rubidium potassium platinum telluride RbKPtTe2 (Imm2), (100) surface plane, 10.0 Å film
functional: vdW-DF2
remark: doubtful
workfunction: 3.30 eV

MnPtCuAl, (110) film, about 11 Å thick, with Cd for the outermost Al
functional: HISS
workfunction: 4.50 eV

Sn5HgSe6 (C2/m), (010) surface, 6.3 Å film
functional: GGA-PBEsol
workfunction: 4.38 eV

Sc5GeS4 (100) (I4/m), 8.2 Å film
functional: WC
workfunction: 3.19 eV

Ti3V intermetallic (Cmcm), (001) surface plane, 8.5 Å film
functional: HSE
workfunction: 4.09 eV

SrMgLaIn intermetallic (P4mm), (110) surface plane, 11.1 Å film
functional: HSE
workfunction: 3.09 eV

Sc4Pt2AuAg intermetallic (R-3m), (11-20) surface plane, 11.7 Å film
functional: r²SCAN+SOC
workfunction: 3.64 eV

palladium silver telluride Pd3AgTe (P2_1/m), (010) surface plane, 7.1 Å film
functional: r²SCAN+SOC
workfunction: 4.77 eV

SnGe8C (11-20) (R3m), 3.9 Å film
functional: GGA-PBEsol
workfunction: 4.42 eV

Ta2Ru intermetallic (P4/mmm), (110) surface plane, 9.0 Å film
functional: r²SCAN+SOC
workfunction: 4.54 eV

ordered Ta0.8Nb0.2C (001) (I4/m), 4.4 Å film
functional: HSE
workfunction: 3.07 eV

SrMgGa4 (P-6m2), (11-20) surface, 6.6 Å film
functional: HSE
workfunction: 3.36 eV